Simulation summary

Formula	Symmetry	Theory	Remark	Enthalpy of mixing ΔH_mix from the P4/mmm end members InSc3Ag2 and InTi3Ag2 [meV per atom]
InScTi2Ag2	I4mm	SevenNet-0 (machine-learned potential)	doubtful: the cell and its end members may not have kept one structure	38.01